Simulation summary

trigonal NaLiNb2O4 [P-3m1, #164], absolute temperature 300 K / r²SCAN / phonon frequency at which cumulative κ_lat reaches 50% of the total 169 cm^-1 / phonon frequency at which cumulative κ_lat reaches 90% of the total 283 cm^-1
CrVO4-type thallium(III) phosphate, absolute temperature 300 K / r²SCAN / phonon frequency at which cumulative κ_lat reaches 50% of the total 54 cm^-1 / phonon frequency at which cumulative κ_lat reaches 90% of the total 194 cm^-1
Tb3Si2S8I [C2/c], at 300 K / r²SCAN / phonon frequency at which cumulative κ_lat reaches 50% of the total 32 cm^-1 / phonon frequency at which cumulative κ_lat reaches 90% of the total 165 cm^-1
monoclinic KAu(IO3)4 [C2, #5], absolute temperature 300 K / r²SCAN / phonon frequency at which cumulative κ_lat reaches 50% of the total 29 cm^-1 / phonon frequency at which cumulative κ_lat reaches 90% of the total 241 cm^-1
monoclinic CuSe2Br [P2_1/c, #14], absolute temperature 300 K / r2SCAN+rVV10 / phonon frequency at which cumulative κ_lat reaches 50% of the total 28 cm^-1 / phonon frequency at which cumulative κ_lat reaches 90% of the total 62 cm^-1
rhombohedral SrSi(BO3)2 [R-3, #148], absolute temperature 300 K / r²SCAN / phonon frequency at which cumulative κ_lat reaches 50% of the total 82 cm^-1 / phonon frequency at which cumulative κ_lat reaches 90% of the total 383 cm^-1
monoclinic La2N2Se [C2/c, #15], absolute temperature 300 K / r²SCAN / phonon frequency at which cumulative κ_lat reaches 50% of the total 56 cm^-1 / phonon frequency at which cumulative κ_lat reaches 90% of the total 171 cm^-1
orthorhombic Ag2GeO3 (silver metagermanate) [P2_12_12_1, #19], absolute temperature 300 K / r²SCAN / phonon frequency at which cumulative κ_lat reaches 50% of the total 35 cm^-1 / phonon frequency at which cumulative κ_lat reaches 90% of the total 182 cm^-1
NaCl-type terbium monosulfide, absolute temperature 300 K / r²SCAN / phonon frequency at which cumulative κ_lat reaches 50% of the total 54 cm^-1 / phonon frequency at which cumulative κ_lat reaches 90% of the total 80 cm^-1
rhombohedral BiFe2InO6 [R3, #146], absolute temperature 300 K / r2SCAN+U / phonon frequency at which cumulative κ_lat reaches 50% of the total 44 cm^-1 / phonon frequency at which cumulative κ_lat reaches 90% of the total 138 cm^-1
GaAlN2 [I-42d], at 300 K / r²SCAN / phonon frequency at which cumulative κ_lat reaches 50% of the total 99 cm^-1 / phonon frequency at which cumulative κ_lat reaches 90% of the total 184 cm^-1
monoclinic BaZn(SeO3)2 [P2_1/c, #14], absolute temperature 300 K / r²SCAN / phonon frequency at which cumulative κ_lat reaches 50% of the total 33 cm^-1 / phonon frequency at which cumulative κ_lat reaches 90% of the total 169 cm^-1
Li2ZnSiO4 [P21/c], at 300 K / r²SCAN / phonon frequency at which cumulative κ_lat reaches 50% of the total 65 cm^-1 / phonon frequency at which cumulative κ_lat reaches 90% of the total 131 cm^-1
WAl4 [Cm], at 600 K / r²SCAN / phonon frequency at which cumulative κ_lat reaches 50% of the total 65 cm^-1 / phonon frequency at which cumulative κ_lat reaches 90% of the total 181 cm^-1
rhombohedral CoSi(BO3)2 [R-3, #148], absolute temperature 600 K / r2SCAN+U / phonon frequency at which cumulative κ_lat reaches 50% of the total 130 cm^-1 / phonon frequency at which cumulative κ_lat reaches 90% of the total 414 cm^-1
trigonal ordered Mg0.2Zn0.8O [P3m1, #156], absolute temperature 300 K / r²SCAN / phonon frequency at which cumulative κ_lat reaches 50% of the total 79 cm^-1 / phonon frequency at which cumulative κ_lat reaches 90% of the total 209 cm^-1